Calculated properties

According to HSE06 on r2SCAN geometries, an O atom (bonded to 3 Ga; 2.98 Å from the defect) at an O vacancy holding two H (charge +2; as one H on metal and a hydroxyl; the missing O was bonded to 2 Ga and 2 Zn; nearest metals Ga at 1.8 Å, Zn at 2.2 Å, Ga at 2.3 Å, Zn at 2.5 Å and Ga at 3.2 Å) in non-crystalline Ga-Zn oxide of metal composition Ga:Zn = 5:1 (remark: such values missed their lab check; a learned potential made the glass; the sign means little, as η is near 1) has a ¹⁷O quadrupole coupling C_Q (eQV_zz/h) of 5.52 MHz.

At the LAK on r2SCAN geometries level, an O atom (neighbours Ga at 1.84 Å (which has 4 O), Zn at 1.89 Å (2 O), Zn at 1.98 Å (4 O); 3.25 Å from the defect) at an O vacancy holding one H (charge +1; as H on metal; the missing O was bonded to 1 Ga and 2 Zn; nearest metals Zn at 1.8 Å, Zn at 2.6 Å, Ga at 3.5 Å, Zn at 3.6 Å and Zn at 3.6 Å) in amorphous form of InGaZnO4 (remark: such values missed their lab check; a learned potential made the glass; includes a lasting rearrangement of the glass) shows a ¹⁷O quadrupole coupling C_Q (eQV_zz/h) of 3.32 MHz and a quadrupolar asymmetry of 0.70.